Computed values

We ran r2SCAN meta-GGA on Y2C electride (R-3m, rhombohedral) (under +4.5% shear between [11-20] and [1-100]) and found that its density of states within about 0.2 eV of the Fermi energy is 0.753 states/eV per atom, its ⟨vF⟩ is 2.372 10⁵ m/s, its energy difference ΔE with respect to the unstrained lattice is 7.508 meV per atom and its shear stress τ is 2.317 GPa.

When Ta2W5 (I4/mmm, tetragonal) is calculated with LAK, the density of states within about 0.2 eV of the Fermi energy is 0.360 states/eV per atom.